rhombohedral Ba6Mn5O15 [R32] by r²SCAN+U => theoretical VBM–CBM gap 1.77 eV
tetragonal Ca4SbBr5 [I4_1/amd] by r²SCAN+rVV10 => theoretical VBM–CBM gap 2.21 eV
orthorhombic Na2CuAs [Cmcm] by HSE06 => theoretical VBM–CBM gap 1.29 eV
trigonal K3Ba2N [P-3m1] by r2SCAN => theoretical VBM–CBM gap 0.00 eV
triclinic TlGa4Al3I16 [P1] by HSE06 => theoretical VBM–CBM gap 3.29 eV
monoclinic Mn2V3F10 [C2/m] by r²SCAN+U => theoretical VBM–CBM gap 1.57 eV
hexagonal SiC [P6_3] by GW (G0W0 from r²SCAN) => theoretical VBM–CBM gap 3.73 eV; vs lab value: SiC (α, P63mc): band gap = 3.02 eV (indirect)
AcPd [Pm-3m] by r2SCAN => theoretical VBM–CBM gap 0.00 eV
orthorhombic Ti3Sn [Cmcm] by r2SCAN => theoretical VBM–CBM gap 0.00 eV
Li5Ag3Ti4O12 [C2/m] by HSE06 => theoretical VBM–CBM gap 3.37 eV
monoclinic LiGe2Br5 [C2/m] by DD-RSH-CAM with spin-orbit coupling => theoretical VBM–CBM gap 3.21 eV
tetragonal Na2BaGa2O2N2 [P4_2/m] by HSE06 => theoretical VBM–CBM gap 2.67 eV
cubic MgHg3Se4 [P-43m] by r²SCAN+rVV10 => theoretical VBM–CBM gap 0.29 eV
trigonal BaZrTeO6 [P312] by HSE06 => theoretical VBM–CBM gap 4.37 eV
tetragonal AgCd2AlS4 [I-42m] by HSE06 => theoretical VBM–CBM gap 2.47 eV
orthorhombic CuBe2BS4 [Pnma] by DD-RSH-CAM with spin-orbit coupling => theoretical VBM–CBM gap 3.91 eV
wurtzite BeTe by DD-r²SCANH with spin-orbit coupling => theoretical VBM–CBM gap 2.96 eV; vs lab value: BeTe (zinc blende, F-43m): band gap = 2.8 eV (300 K, indirect, optical reflection)
rhombohedral BaCaNb2O6 [R32] by r2SCAN => theoretical VBM–CBM gap 0.00 eV
rhombohedral AgNbO3 [R3c] by HSE06 => theoretical VBM–CBM gap 3.70 eV; vs lab value: AgNbO3 (phase not stated): band gap = 2.9 eV
monoclinic Lu9Cr3Sb4O28 [P2] by r²SCAN+U => theoretical VBM–CBM gap 2.53 eV
monoclinic Be3H2F4 [C2] by r²SCAN+rVV10 => theoretical VBM–CBM gap 6.90 eV
tetragonal Si2OS3 [P-4n2] by HSE06 => theoretical VBM–CBM gap 3.88 eV
hexagonal Zn2ScAlO5 [P6_3/mmc] by HSE06 => theoretical VBM–CBM gap 4.60 eV
B2P2O7F2 [P1] by GW (G0W0 from r²SCAN) => theoretical VBM–CBM gap 11.12 eV